Calculated properties

diamond-cubic germanium, substitutional Ti dopant, M_tot = 1 μ_B at q = -1, M_tot = 2 μ_B at q = -2, metastable state at q = -1 by HISS (remark: it has rearranged away from the named sites; a lower state was found; this level is far from its measurements; such values missed their lab check) → emission bandwidth at 0 K for hole capture by a center of charge -2 0.07 eV
Si(100)-(2×1), with one H on each dimer atom, etch step (*O)(*Si)(*SiH)SiH + HCl(g) → (*Si)(*SiH)SiHCl + *OH (HCl breaking the Si-O back bond; O inserted in one of its back bonds), 1.18 nm² cell by HSE06-D3(BJ)//r2SCAN+rVV10 (remark: not checked against measurements) → reactant adsorption energy (negative if bound) -0.34 eV, reaction energy ΔEr (product relative to isolated reactants) 0.46 eV
monoclinic ZrO2 (P21/c), interstitial N, charge 0, spin 1/2, about C1 symmetry, nucleus: Zr with 7 O at 2.05 to 2.35 Å and 1 N at 2.74 Å, 2.74 Å from the atom with the most spin by PBEsol on HSE06 geometries (remark: this charge is never the stable one; the isotropic part lacks core polarization) → ⁹¹Zr anisotropic hyperfine coupling constant b (A∥ = a + 2b) -0.71 MHz
L12 Pd3Sn (Pm-3m), r2SCAN structure by r2SCAN + Boltzmann transport with a constant mean free path (remark: not checked against measurements) → transverse Lorentz-force magnetoresistance Δρ/ρ (mean over three axes, B × MFP = 100 T nm) 2.8 %, transverse Lorentz-force magnetoresistance Δρ/ρ (mean over three axes, B × MFP = 1000 T nm) 110 %, orbital Δρ/ρ (B ∥ I, three-axis average, Bℓ = 100 T nm) 2.2 %, orbital Δρ/ρ (B ∥ I, three-axis average, Bℓ = 1000 T nm) 48 %
InGaZnO4 (space group R3m) with 6.25% Hf substitution on the Zn sublattice (7.7×10²⁰ cm⁻³), Ga and Zn ordered into separate layers, periodic impurities in the neutral charge state, lattice vectors from r2SCAN before doping, SOC off by DFT-r2SCAN (remark: the same calculation in HSE06 missed its lab check) → calculated change in Eg on adding as many electrons to the undoped host in jellium 0.000 eV, shift of the absorption edge to higher energy in the dopant-free host with the same number of extra electrons in jellium 1.447 eV, conductivity effective mass of the undoped host with an equal electron concentration in jellium 0.497 m0, unscreened plasma energy Ep of the undoped host with an equal conduction-electron density on a uniform positive background 2.06 eV
a-SiO2 with a surface OH coverage of 4.1 per nm², reaction O-[C4H12NSi]* + Ru(EtCp)(dmpd) → O-Ru(EtCp)* + [C4H12NSi]dmpd (Ru(EtCp)(dmpd) = (2,4-dimethylpentadienyl)(ethylcyclopentadienyl)ruthenium) at a full inhibitor layer of bis(dimethylamino)dimethylsilane (bound by SiMe2(NMe2)2 + H* → SiC4H12N* + C2H7N; 2.1 per nm²), less one molecule per cell,, 1.45 nm² supercell, gas pressure 10 Pa by transition-state theory on r2SCAN+rVV10 (remark: not checked against measurements; from a constrained structure, not a true saddle; one patch of a glass that a learned potential made; the reference layer relaxed to a lower form; the slab has a lower form; with estimated vibrations) → log10 of the prefactor of the reaction from the adsorbed state in s⁻¹ at 250 °C 13.4, log10(k/s⁻¹) from the adsorbed state at 250 °C -21.6
gas-phase dissociative ionization e⁻ + CuH(acac) → Cu(acac) + H⁺ + 2 e⁻, acac: acetylacetonato by B2GP-PLYP-D3(BJ)//ωB97X-D3(BJ) (remark: not checked against measurements) → thermodynamic threshold (T = 0 K) 14.76 eV
MgO (Fm-3m), As on Mg's site, charge +3, no free-carrier scattering, 1e20 defects/cm³ by HSE06 (partly with r2SCAN force constants) + T-matrix and Boltzmann transport (remark: the same calculation in r2SCAN missed its lab check on dopants that give free carriers; the defect's scattering is probably a little low) → κL at 200 K 59.5 W/mK, κL at 400 K 31.2 W/mK, κL at 600 K 20.9 W/mK
zinc-blende GeSi (F-43m), Pb on Ge's site, ordered model, neutral, 1e20 defects/cm³ by HSE06 (partly with r2SCAN force constants) + T-matrix and Boltzmann transport (remark: the same calculation in r2SCAN missed its lab check; the real, disordered material conducts heat much less well) → LTC at 300 K with a 20 nm boundary MFP 8.24 W/mK, LTC at 300 K with a 100 nm boundary MFP 16.8 W/mK, LTC at 300 K with a 1000 nm boundary MFP 27.0 W/mK
isolated Zn⁰–Ge⁰ atom pair, lowest electronic state found, relative to the separated-atom limit by scalar-relativistic LDA (remark: not checked against measurements) → potential energy of interaction with the atoms 0.6 Å apart 830.3 eV, potential energy of interaction with the atoms 0.7 Å apart 480.2 eV, potential energy of interaction with the atoms 0.8 Å apart 287.3 eV, potential energy of interaction with the atoms 0.9 Å apart 168.9 eV, potential energy of interaction with the atoms 1 Å apart 100.1 eV, potential energy of interaction with the atoms 1.1 Å apart 60.95 eV
β-Si3N4 (P63/m), Si on N's site next to a vacancy of N, on the N site with 3 Si neighbours at a mean 1.73 Å and the N site with 3 Si neighbours at a mean 1.74 Å, net spin 0 μB at charge 0 and 1 μB at charge -1, in a metastable form at charge -1 by DD-r2SCAN (remark: one charge is never the lowest (negative U); such values missed their lab check) → relaxation energy in charge state 0, from the equilibrium geometry of charge state -1 0.79 eV, HR factor, q = 0, starting at the q = -1 geometry 15, effective mode energy in charge state 0, one-dimensional 0/-1 configuration coordinate 42 meV, relaxation energy in charge state -1, from the equilibrium geometry of charge state 0 0.78 eV, HR factor, q = -1, starting at the q = 0 geometry 15, effective mode energy in charge state -1, one-dimensional 0/-1 configuration coordinate 43 meV
monoclinic HfO2 (P21/c), Mg on Hf's site, charge -1, spin 1/2, about C1 symmetry, nucleus: O with 3 Hf at 2.04 to 2.18 Å, 2.71 Å from the atom with the most spin by DFT-HSE06 (remark: this charge is never the stable one; the sign means little, as η is near 1) → ¹⁷O nuclear quadrupole coupling e²Qq/h 1.33 MHz, asymmetry parameter η 0.90